First-principles data

DFT-LDA gives Ag₂CdGeS₄ (space group I-42m) (+1% uniaxial strain along [100]) a calculated smallest direct gap of 0.366 eV. Measurements on unstrained Ag2CdGeS4 (orthorhombic, Pna2_1, Pna21) find a band gap of 2.32 eV. HSE06 hybrid DFT gives ordered Mg₀.₂Zn₀.₈S (space group I-4m2) a calculated smallest direct gap of 3.538 eV.